Calculated properties

Compound	Space group	Case	Theory	Result
Zr5Sb3Se	P63/mcm	-	MS-PBEl	electronic density of states near the Fermi level (within about 0.4 eV) 0.575 states/eV per atom
ScPd₇Ga₂	I4/mmm, no. 139	-	HSEsol	electronic density of states near the Fermi level (within about 0.4 eV) 0.155 states/eV per atom
gamma-pentaniobium trisilicide	-	Ga_{Si}, 1 in every 12 substituted	DFT-PBEsol	substitution energy E_sub 0.91 eV
BaSb2Al2O7	R32	-	TASK	calculated largest eigenvalue gap in the neighborhood of the Fermi level 4.683 eV; calculated ε(lowest unoccupied) − ε(highest occupied) 4.683 eV